DFT results

Crystal & Space group & Functional & Result & expt. \\
\hline
Cu3AsS4 & I-42m & r²SCAN & mass density 4.51 g/cm^3; signed distance to the hull of all other phases (positive above) 22 meV/atom; atomisation energy per atom 3.58 eV atom⁻¹; density of states at the Fermi energy 0.03 per eV per atom & density = 4.4 g/cm³ (luzonite, specific gravity of mineral) \\
BaSrNb$_4$N$_8$ (barium strontium niobium nitride) & P$\bar{3}$1m & r²SCAN & mass density 4.94 g/cm^3; signed distance to the hull of all other phases (positive above) -50 meV/atom; atomisation energy per atom 6.08 eV atom⁻¹ & - \\
Ag$_{11}$ZnV$_{12}$F$_{72}$ (silver zinc vanadium fluoride) & C2/m & r²SCAN & mass density 3.75 g/cm^3; signed distance to the hull of all other phases (positive above) 15 meV/atom; atomisation energy per atom 4.16 eV atom⁻¹; density of states at the Fermi energy 0.21 per eV per atom & - \\
AgCuZnSiTeS3 & P1 & r²SCAN & mass density 4.77 g/cm^3; signed distance to the hull of all other phases (positive above) 63 meV/atom; atomisation energy per atom 3.51 eV atom⁻¹ & - \\